Computed values

Within DFT (LDA), a neutral Zn vacancy (site 1 of 3) in MgCd2Zn3O6 in P3m1 (36 atoms/cell) is found to have an average outward breathing displacement of the defect's nearest neighbours of 0.303 angstrom and a maximum host-atom displacement Δr_max of 0.365 angstrom. A neutral Al vacancy (next to 1 Al and 3 Se) in a sheet of Al2SeS (36 atoms/cell) was studied in DFT-PBE, where its total spin moment m_s of the cell equals 0.994 μB and its maximum spin magnetic moment on a single atom equals 0.100 μB.